Computed values

Compound; Symmetry; System; measured; Method; Remark; Result
FeSbAs; Pmn2₁, no. 31; -; -; DFT (PBE); -; "lattice parameter a 3.046 Å; b 5.564 Å; c-axis lattice parameter 6.270 Å"
YCd₄SbS₃O; Pmmm, no. 47; -; -; hybrid DFT (HSE06); -; computed E_gap 0.00 eV
thiospinel CuTi₂S₄; Fd-3m, no. 227; -; -; DFT (r2SCAN); -; heat of formation -1.39 eV per atom
ordered Hg₀.₅Cd₀.₅S; P6₃mc, no. 186; (10-10) surface, 3.6 Å thick film; -; PET-OMat-S+D3(BJ) (machine-learned potential); -; surface energy per unit area 0.37 J/m²
ordered Ta₀.₂₅Nb₀.₇₅N; Imm2, no. 44; (100) surface, 5.9 Å thick film; -; DFT (r2SCAN); -; workfunction 3.86 eV
ordered In₀.₅Ga₀.₅Se₀.₅Te₀.₅; P3m1, no. 156; -; -; PBE+D3(BJ); -; heat of formation -0.36 eV per atom
RuCoNi; P3m1, no. 156; -; -; MACE-MPA-0 (machine-learned potential); -; heat of formation 0.16 eV per atom
RuCoAl₂; P4/mmm, no. 123; (110) surface, 4.1 Å thick film; -; DFT (PBE); -; computed E_gap 0.00 eV
ordered BiSbSe₁.₅Te₁.₅; Cm, no. 8; -; -; WC; doubtful: it includes the strain energy of another functional's geometry; heat of formation -0.19 eV per atom
La₃YO₆; Cm, no. 8; neutral La monovacancy (V_{La}) (site 2 of 3), cell size N_atoms = 30; -; hybrid DFT (HSE06); -; "computed max. energy gap near EF 4.479 eV; computed energy separation between the highest filled and lowest empty states 0.141 eV; net spin magnetization integrated over the cell 3 Bohr magnetons; largest local magnetic moment (spin contribution) 0.735 Bohr magnetons"
Cu (copper); Fm-3m, no. 225; (001) surface, 14.3 Å thick film; Cu (Fm-3m): mean surface energy 1.78 J/m²; EAM (force field); -; surface energy per unit area 1.29 J/m²
ordered CdTe₀.₃₇₅S₀.₁₂₅Se₀.₅; R3m, no. 160; -; -; DFT (PBEsol); -; E_mix (ref. Cd₂SSe and Cd₂TeSe, both R3m) 7.054 meV per atom
SiO₂ (silicon dioxide); C2, no. 5; Al at the Si position (Al_{Si}) (site 3 of 4), doped with 25% aluminum; -; DFT (PBEsol); -; "lattice parameter a 7.988 Å; b 12.12 Å; c-axis lattice parameter 4.945 Å; mean dopant-site bond length (CN = 4) 1.748 Å; ΔV_atom/V_atom 6.276 %"
FeCoPd; I4mm, no. 107; (110) surface, 5.8 Å thick film; -; DFT (PBEsol); -; net spin moment 1.69 Bohr magnetons per atom
Pb₃SSeTe; I4mm, no. 107; (100) surface, 6.5 Å thick film; -; hybrid DFT (HSE06); -; electron affinity 3.87 eV
ordered Hf₀.₅Ti₀.₅Si₂; F222, no. 22; neutral Hf monovacancy (V_{Hf}), 36-atom simulation cell, with respect to the elemental phases; -; SevenNet-l3i5 (machine-learned potential); -; formation enthalpy 3.25 eV
S (sulphur); Pm-3m, no. 221; (11-20) surface, 16.0 Å thick film; bulk S (Fddd): band gap 2.5 eV; DFT (PBEsol); -; computed E_gap 0.00 eV
ordered Hf₀.₇₅Ti₀.₂₅N; R-3m, no. 166; C at the N position (C_{N}) (next to 6 Hf), doped with 25% carbon; -; rSCAN; -; average DOS within approximately ±0.4 eV of the Fermi level 0.294 states/eV per atom
LaZn₂InAs; P4/nmm, no. 129; -; -; DFT (PBE); -; "lattice parameter a 4.707 Å; c-axis lattice parameter 10.11 Å; D_calc 6.809 g/cm³; average distance from each atom to its closest neighbor 2.768 Å; smallest interatomic separation 2.586 Å"
antifluorite magnesium germanide; Fm-3m, no. 225; Sb at the Ge position (Sb_{Ge}), 1/8 substitution; -; DFT (PBEsol); -; substitutional energy 0.05 eV
PbI2; P63mc; neutral Pb vacancy (site 1 of 2), 36-atom cell, Pb-rich; -; SevenNet-0+D3(BJ) (machine-learned potential); -; formation enthalpy 2.45 eV
AlB6N7; P1; -; -; rVV10; -; "lattice parameter a 8.527 Å; b 8.526 Å; c-axis lattice parameter 8.527 Å"
WP (tungsten phosphide); P-6m2, no. 187; neutral W monovacancy (V_{W}), cell size N_atoms = 36; -; DFT (PBE); -; average DOS within approximately ±0.4 eV of the Fermi level 0.403 states/eV per atom
ScGa₃Al₂N₆; Cm, no. 8; -; -; DFT (PBEsol); -; electron effective mass m* 0.25 m_e
MgTiO₃ (magnesium metatitanate); -; neutral O monovacancy (V_{O}) in a sheet, cell size N_atoms = 30; -; r²SCAN+D3(BJ)-ATM; doubtful; E_vac − E_VBM 3.21 eV
CdZn₅STe₅; P3m1, no. 156; Al at the Cd position (Al_{Cd}), 1/4 substitution; -; r²SCAN+D3(BJ)-ATM; doubtful: the moment doesn't fit the electron count, so bands are partly filled on this k-mesh; "net spin magnetization integrated over the cell 0.535 Bohr magnetons; largest local magnetic moment (spin contribution) 0.044 Bohr magnetons"
ordered PtSe₁.₅Te₀.₅; P3m1, no. 156; I at the Se position (I_{Se}) (site 2 of 3), doped with 8.33% iodine; -; r²SCAN+D3(BJ); -; "lattice parameter a 3.842 Å; c-axis lattice parameter 10.39 Å; mean dopant-site bond length (CN = 3) 2.743 Å; ΔV_atom/V_atom 2.529 %"
ordered Zr₀.₅Ti₀.₅N; P4/mmm, no. 123; (110) surface, 6.6 Å thick film; -; BLYP; doubtful: it includes the strain energy of another functional's geometry; surface energy per unit area 0.91 J/m²
ZrTiInN; P-6m2; neutral In vacancy (next to 6 In and 6 Ti), 32-atom cell, from the pure elements; -; DFT (PBE); -; formation enthalpy 2.16 eV
Li₄B₂O₅; C2/c, no. 15; -; -; DFT (r2SCAN); doubtful: it includes the strain energy of another functional's geometry; heat of formation -2.41 eV per atom
ordered W₀.₂₅Mo₀.₇₅SSe; Pm, no. 6; neutral Mo on the Se site (Mo_{Se}) (site 2 of 4), 24-atom simulation cell, with respect to the elemental phases; -; DFT (PBE); doubtful: it includes the strain energy of another functional's geometry; formation enthalpy 4.62 eV
ordered W₀.₅Mo₀.₅Se₂; P-6m2, no. 187; neutral Mo monovacancy (V_{Mo}), 24-atom simulation cell, with respect to the elemental phases; -; PBE+D3(BJ); -; formation enthalpy 5.30 eV